DFT results

According to transition-state theory on ωB97M-V//r2SCAN+rVV10 with a CCSD(T) cluster correction, the reaction GaCl3(g) + H* → GaCl2* + HCl(g) (exchange with a surface group; the two bonds swap partners) at a surface Si atom on H-covered Si(001)-2×1 (2.36 nm² cell) (remark: not checked against measurements) has a log10 of the rate of crossing the barrier in s⁻¹ (from the gas at 1 Torr, per free site, 400 °C) of -4.0, a log10 of the rate of crossing the barrier in s⁻¹ (from the gas at 1 Torr, per free site, 600 °C) of -2.5, a log10 of the rate of crossing the barrier in s⁻¹ (from the gas at 1 Torr, per free site, 800 °C) of -1.5, a log10 of the rate of crossing the barrier in s⁻¹ (from the gas at 1 Torr, per free site, 1000 °C) of -0.8, a log10 of the rate constant of crossing the barrier in s⁻¹ (from the adsorbed state, 400 °C) of 2.5 and a log10 of the rate constant of crossing the barrier in s⁻¹ (from the adsorbed state, 600 °C) of 4.9.
According to transition-state theory on RPBE//r2SCAN+rVV10, the etch step (*O)SiF3 + MeOH(g) → *OH + SiF3(OCH3)(g) (MeOH breaking the last Si-O back bond; once the site has reacted with 2 HF) on SiO2 (amorphous, OH surface density 4.1/nm²) (reaction site: Si, initial bonds to F: 1.56, 1.57 and 1.57 Å, to O: 1.60 Å, bond broken: 1.60 Å, cell area: 1.45 nm²) (remark: r2SCAN+rVV10 missed its lab check on barriers; one patch of a glass that a learned potential made; one site of one small amorphous model; the surface is metastable, as it has a lower form) has a log10 of the rate of crossing the barrier in s⁻¹ (from the gas at 1 Torr, per free site, 25 °C) of -16.4, a log10 of the rate of crossing the barrier in s⁻¹ (from the gas at 1 Torr, per free site, 250 °C) of -8.9 and a log10 of the rate of crossing the barrier in s⁻¹ (from the gas at 1 Torr, per free site, 600 °C) of -4.8.